Computed values

| Formula | Case | Functional | Remark | Core-level Zn 2p3/2 binding-energy shift (relative to the substrate's own line) [eV] | Initial-state part of the Zn 2p3/2 shift (relative to the substrate's own line) [eV] | Final-state (screening) part of the Zn 2p3/2 shift (relative to the substrate's own line) [eV] |
|---|---|---|---|---|---|---|
| bare amorphous InGaZnO4 | surface Zn atom (bonded to 3 O, and to O of the adsorbate; 1.6 Å below the adsorbate-free surface's top heavy atom) beside intact adsorbed Si(OEt)4, coverage 0.86 per nm² | r2SCAN ΔSCF on r2SCAN+rVV10 geometries | its lab check passed, but had no case like this; one small patch, and a learned potential made the glass; at best metastable, as a reacted form is lower | 0.18 | 0.02 | 0.16 |